At the r²SCAN+SOC level, the (001) surface of Pd [Fm-3m] (5.8 Å film) shows a surface energy of 1.75 J/m2. Measurements on Pd (fcc, Fm-3m) find a mean surface energy of 2.1 J/m².